InZr4Se8 (#166) by r2SCAN+rVV10 -> elastic shear modulus 23 GPa, modulus of elasticity 52 GPa
anti-rutile dititanium nitride by r2SCAN+rVV10 -> elastic shear modulus 123 GPa, modulus of elasticity 312 GPa
Ca3Re4Ge4 (#217) by DFT (r2SCAN) -> elastic shear modulus 48 GPa, modulus of elasticity 125 GPa
BaMo4O8(PO4)2 (I-42m) by r2SCAN+U -> elastic shear modulus 37 GPa, modulus of elasticity 93 GPa
KBaGa (P-3m1) by DFT (r2SCAN) -> elastic shear modulus 5 GPa, modulus of elasticity 14 GPa
CaThNb2O8 (#5) by DFT (r2SCAN) -> elastic shear modulus 53 GPa, modulus of elasticity 139 GPa
ErWC2 (Pnma) by DFT (r2SCAN) -> elastic shear modulus 129 GPa, modulus of elasticity 324 GPa
HgTeSe2 (#12) by r2SCAN+rVV10 -> elastic shear modulus 18 GPa, modulus of elasticity 45 GPa
Nd(HCO2)(SO4)·H2O (#76) by r2SCAN+rVV10 -> elastic shear modulus 27 GPa, modulus of elasticity 68 GPa
Nb4Co4Si7 (#139) by DFT (r2SCAN) -> elastic shear modulus 139 GPa, modulus of elasticity 347 GPa
CaMn2Bi2 (#164) by DFT (r2SCAN) -> elastic shear modulus 23 GPa, modulus of elasticity 59 GPa
SrNiSn (#62) by DFT (r2SCAN) -> elastic shear modulus 25 GPa, modulus of elasticity 65 GPa
Sc2Ni3P4 (#115) by DFT (r2SCAN) -> elastic shear modulus 84 GPa, modulus of elasticity 213 GPa
VFe6Ge (#166) by DFT (r2SCAN) -> elastic shear modulus 75 GPa, modulus of elasticity 194 GPa
Li2Ni3F8 (#212) by DFT (r2SCAN) -> elastic shear modulus 23 GPa, modulus of elasticity 61 GPa
Mn2FeSn3 (#65) by DFT (r2SCAN) -> elastic shear modulus 49 GPa, modulus of elasticity 121 GPa
MgSiF6 (magnesium fluosilicate) (#148) by DFT (r2SCAN) -> elastic shear modulus 45 GPa, modulus of elasticity 92 GPa
In4SbSe3 (I4/mmm) by r2SCAN+rVV10 -> elastic shear modulus 26 GPa, modulus of elasticity 69 GPa
Ba5In4Te4S7 (#44) by r2SCAN+rVV10 -> elastic shear modulus 17 GPa, modulus of elasticity 44 GPa
Sc6Te2Se (#12) by DFT (r2SCAN) -> elastic shear modulus 43 GPa, modulus of elasticity 109 GPa
CaBi2O(BO3)2 (P63/m) by r2SCAN+rVV10 -> elastic shear modulus 45 GPa, modulus of elasticity 115 GPa
Sc4Sb3S (Cmmm) by r2SCAN+rVV10 -> elastic shear modulus 48 GPa, modulus of elasticity 120 GPa
Na2CuAs (#63) by r2SCAN+rVV10 -> elastic shear modulus 22 GPa, modulus of elasticity 55 GPa
chalcopyrite lithium indium ditelluride (#122) by DFT (r2SCAN) -> elastic shear modulus 12 GPa, modulus of elasticity 31 GPa